Calculated properties

F at the coincidence interface of Ru(0001) with N-terminated TiN(111), most stable site, one solute atom per 1.01 nm², matched at 16:13 surface cells, rotated by 13.9°, TiN strained by 0.3% and 0.3%
functional: DFT (r2SCAN)
remark: an idealized interface, with no sites tried inside the TiN
shortest F-Ru distance from the solute: 2.18 Å
shortest F-N distance from the solute: 2.77 Å
atoms-in-molecules (AIM) charge of the F solute atom: -0.68 e
Voronoi volume of the F solute: 13.1 Å3